4H-SiC, H in an interstitial position (H_i), 4H polytype, charge 0, spin 1/2, about C3v symmetry, nucleus: C with 4 Si at 1.88 to 1.89 Å, 3.83 Å from the atom with the most spin, mean of 3 alike
functional: DD-PBE0 on HSE06 geometries
remark: this charge is never the stable one
carbon-13 contact hyperfine coupling: 16.5 MHz
anisotropic ¹³C HFC A_aniso (A∥ = A_iso + 2A_aniso): 1.84 MHz
site spin magnetisation (Voronoi-cell integration): 0.018 electrons